| compound | symmetry | theory | result |
|---|---|---|---|
| MgTa2B6 | P6/mmm | r2SCAN | mean Bader basin volume (Mg) 4.5 Å³; mean Bader basin volume (Ta) 11.8 Å³; mean Bader basin volume (B) 8.9 Å³ |
| ScRh3Ga2 | Cmmm | r2SCAN | nearest neighbours (Rh–Ga) 2.62 Å; nearest neighbours (Sc–Rh) 2.66 Å |
| NbAuGaAl | Pmmm | r2SCAN | mean interband ε2 from 800 to 2500 nm 17 |
| HfPdZnIn | F-43m | r2SCAN | states at Fermi level with spin-orbit coupling 0.33 per eV per atom |
| Na8As2S | C2/m | r2SCAN | formation energy -0.71 eV/atom |
| Sc2Rh4ZnAl | P4/mmm | r2SCAN | states at the Fermi level per eV per atom of its element (Sc 3d) 0.32; states at the Fermi level per eV per atom of its element (Rh 4d) 0.25; states at the Fermi level per eV per atom of its element (Zn 3d) 0.007; states at the Fermi level per eV per atom of its element (Al 3p) 0.32 |
| KBiCuCl6 | C2 | r²SCAN+rVV10 | magnetic moment 0.11 μB/atom |
| Ba2CuGa5 | Cmcm | r2SCAN | reflectance (450 nm) 52 %; reflectance (550 nm) 51 %; reflectance (633 nm) 54 %; reflectance (650 nm) 54 % |